formula & system & theory & remark & result \\
\hline
clean Ru(0001) surface & reaction Al(iBu)3 → Al(iBu)2* + iBu* (Al(iBu)3 = triisobutylaluminium) at a full inhibitor layer of (dimethylamino)trimethylsilane (bound by SiMe3(NMe2) → SiC5H14N* + ½ H2; 1.9 per nm²), less one molecule per cell,, A = 1.57 nm² per cell & r2SCAN+rVV10 & not checked against measurements & reaction energy with the products still adsorbed, referenced to the separated reactants -2.86 eV \\
Si(100)-2×1 fully covered by H–Si–Si–NH$_2$ dimers with the same orientation along the row & reaction Si-H* + Hf(NEtMe)4 → Si-Hf(NEtMe)3* + HNEtMe (Hf(NEtMe)4 = tetrakis(ethylmethylamido)hafnium), A = 1.18 nm² per cell & optB88-vdW//r2SCAN+rVV10 & not checked against measurements & reaction energy with the products still adsorbed, referenced to the separated reactants -0.48 eV; overall energy change of reaction from isolated reactants to isolated products -0.09 eV; reaction energy between isolated reactants and isolated products, surface annealed -0.51 eV; desorption energy E$_{des}$ of the gas-phase product 0.39 eV \\
amorphous HfO2 with 6.7 F per nm² & reaction F* + Hf(MeCp)2Me(OMe) → Me* + Hf(MeCp)2F(OMe) (Hf(MeCp)2Me(OMe) = methoxo(methyl)bis(methylcyclopentadienyl)hafnium), 1.19 nm² cell & optB88-vdW//r2SCAN+rVV10 & not checked against measurements; one patch of a glass that a learned potential made; the slab has a lower form & reaction energy with the products still adsorbed, referenced to the separated reactants -1.31 eV; overall energy change of reaction from isolated reactants to isolated products 0.13 eV; desorption energy E$_{des}$ of the gas-phase product 1.44 eV \\
clean W(110) surface & reaction MoOCl4 → MoOCl3* + Cl* at a full inhibitor layer of butanethiol (bound by BuSH → C4H9S* + ½ H2; 6.1 per nm²), less one molecule per cell,, A = 1.48 nm² per cell & optB88-vdW//r2SCAN+rVV10 & not checked against measurements; other bonds change too; the inhibitors move aside, over an unknown barrier; the reference layer relaxed to a lower form & reaction energy with the products still adsorbed, referenced to the separated reactants -3.87 eV \\
amorphous MoO$_3$ with 4.1 × 10¹⁴ OH/cm² (model of Mo native oxide) & reaction [C4H9O3P]H* + Ru(EtCp)2 → [C4H9O3P]Ru(EtCp)* + EtCpH (Ru(EtCp)2 = bis(ethylcyclopentadienyl)ruthenium) at a full inhibitor layer of butylphosphonic acid (bound by BuPO3H2 + OH* → PC4H10O3* + H2O; 3.4 per nm²), less one molecule per cell,, A = 1.46 nm² per cell & HSE06-D3(BJ)//r2SCAN+rVV10 & not checked against measurements; its electronic state is in doubt; may be too low, as electrons probably enter the slab's coarsely sampled conduction band; one patch of a glass that a learned potential made; the reference layer relaxed to a lower form & reaction energy with the products still adsorbed, referenced to the separated reactants 0.55 eV; overall energy change of reaction from isolated reactants to isolated products 2.22 eV \\
Si$_{0.5}$Ge$_{0.5}$(100)-2×1 surface with one hydrogen atom bonded to each end of every dimer & reaction Si-H* + MoF6 → Si-F* + MoHF5, A = 1.22 nm² per cell & rev-vdW-DF2//r2SCAN+rVV10 & not checked against measurements; one random arrangement of the alloy & reaction energy with the products still adsorbed, referenced to the separated reactants -0.06 eV; overall energy change of reaction from isolated reactants to isolated products 0.30 eV; desorption energy E$_{des}$ of the gas-phase product 0.36 eV \\
clean (111) face of CoSi$_2$ exposing a Si-Co-Si triple layer & reaction MoCl5 → MoCl4* + Cl*, A = 1.10 nm² per cell & RPBE//r2SCAN+rVV10 & not checked against measurements & reaction energy with the products still adsorbed, referenced to the separated reactants -0.94 eV \\
bare Cu(111) & reaction [C4H3S]* + Ru(tmm)(CO)3 → [C4H3S]Ru(tmm)(CO)2* + CO (Ru(tmm)(CO)3 = tricarbonyl(trimethylenemethane)ruthenium) at a full inhibitor layer of thiophene (bound by thiophene → C4H3S* + ½ H2; 4.7 per nm²), less one molecule per cell,, 1.48 nm² cell & rev-vdW-DF2//r2SCAN+rVV10 & not checked against measurements & reaction energy with the products still adsorbed, referenced to the separated reactants 0.88 eV \\